Calculated properties

bare W(110), C atom (in CO; bonded to O, and to 4 W of the surface) of the adsorbed product of the step CCTBA → CO* + C11H10Co2O5* (CCTBA dissociates at its Co-C bond), coverage 0.88 per nm² | RPBE ΔSCF on r²SCAN+rVV10 geometries (remark: not checked against measurements; the product may have lower forms) | core-level C 1s binding-energy shift (relative to C bonded to O and Co in gaseous CCTBA, a mean over 6 such atoms, after adding the adsorbate-free surface's work function): -3.51 eV
SiO₂ (amorphous, dried, strained and exposed Si, free OH: 1.4/nm²), C atom (bonded to 2 H and 2 C; one of 2 alike) of intact adsorbed BuNH2, adsorbed at an areal density of 0.69/nm² | HSE06 ΔSCF on r²SCAN+rVV10 geometries (remark: not checked against measurements; one small patch, and a learned potential made the glass; the surface is metastable, as it has a lower form) | core-level C 1s binding-energy shift (relative to C bonded to 2 H and 2 C in gaseous BuNH2, a mean over 2 such atoms): 0.35 eV
SiO₂ on 4H-SiC(0001) and (000-1), C atom (bonded to 1 C at 1.58 Å and 3 Si at 1.91 to 1.95 Å; 1.7 Å from the defect's centre; 3.2 Å into the 4H-SiC from the interface at the C face (000-1) of 4H-SiC) at a Si vacancy (charge +1; spin moment 1 μB; 3.8 Å into the 4H-SiC from the interface at the C face (000-1) of 4H-SiC) in a stack | r²SCAN ΔSCF on HSE06 geometries (remark: atoms' shifts narrowly missed their lab check; one small model of the interface; the mean of any spin-split line; atoms move off their sites) | XPS binding-energy shift of C 1s from the same atom's defect-free value: 1.10 eV
bare AlN(10-10), C atom (bonded to H and 2 C, and to N of the surface) of intact adsorbed Ru(EtCp)2, coverage 0.59 per nm² | r²SCAN ΔSCF on r²SCAN+rVV10 geometries (remark: not checked against measurements; partly dissociated, with a bond stretched by over 18%) | core-level C 1s binding-energy shift (relative to C bonded to H, 2 C and Ru in gaseous Ru(EtCp)2, 1.43, 1.43 and 2.18 Å from its heavy neighbours): 0.86 eV | initial-state part of the C 1s shift (relative to C bonded to H, 2 C and Ru in gaseous Ru(EtCp)2, 1.43, 1.43 and 2.18 Å from its heavy neighbours): 1.96 eV | final-state (screening) part of the C 1s shift (relative to C bonded to H, 2 C and Ru in gaseous Ru(EtCp)2, 1.43, 1.43 and 2.18 Å from its heavy neighbours): -1.10 eV
bare MgO(100), C atom (bonded to 2 H, C and Ga; one of 3 alike) of intact adsorbed GaEt3, coverage 0.71 per nm² | PBEsol ΔSCF on r²SCAN+rVV10 geometries (remark: not checked against measurements) | carbon 1s core-level binding energy shift relative to C with 2 H, C and Ga neighbours in gaseous triethylgallium: -1.50 eV
bare Cu(111), C atom (bonded to 4 C) of intact adsorbed dicobalt hexacarbonyl tert-butylacetylene, coverage 0.67 per nm² | r²SCAN ΔSCF on r²SCAN+rVV10 geometries (remark: not checked against measurements; partly dissociated, with a bond stretched by over 18%) | core-level C 1s binding-energy shift (relative to C bonded to 4 C in gaseous CCTBA, after adding the adsorbate-free surface's work function): -1.71 eV | initial-state part of the C 1s shift (relative to C bonded to 4 C in gaseous CCTBA, after adding the adsorbate-free surface's work function): 0.11 eV | final-state (screening) part of the C 1s shift (relative to C bonded to 4 C in gaseous CCTBA, after adding the adsorbate-free surface's work function): -1.82 eV
4H-SiC, interstitial iridium (Irᵢ), 4H polytype, charge +1, atom: C with 2 Si at 1.77 to 1.85 Å and 1 Ir at 1.83 Å, 1.8 Å from the defect | r²SCAN ΔSCF (remark: such values missed their lab check) | C 1s binding energy shift with respect to the corresponding site in the pristine bulk: 0.62 eV | C 1s binding energy minus its site-averaged value in the defect-free lattice: 0.60 eV | initial-state C 1s binding-energy shift with respect to the corresponding site in the pristine crystal: 1.32 eV | final-state contribution to the C 1s core-level shift relative to the same site in the perfect crystal: -0.70 eV
bare NiSi(010), in the setting Pnma, whose b is the shortest axis, C atom (bonded to 2 C and 2 Co) of intact adsorbed dicobalt hexacarbonyl tert-butylacetylene, coverage 0.44 per nm² | r²SCAN ΔSCF on r²SCAN+rVV10 geometries (remark: not checked against measurements; the thin slab distorts; the surface is metastable, as it has a lower form; partly dissociated, with a bond stretched by over 18%; a bond of the surface opens) | core-level C 1s binding-energy shift (relative to C bonded to 2 C and 2 Co in gaseous CCTBA, after adding the adsorbate-free surface's work function): -2.15 eV | initial-state part of the C 1s shift (relative to C bonded to 2 C and 2 Co in gaseous CCTBA, after adding the adsorbate-free surface's work function): -0.07 eV | final-state (screening) part of the C 1s shift (relative to C bonded to 2 C and 2 Co in gaseous CCTBA, after adding the adsorbate-free surface's work function): -2.08 eV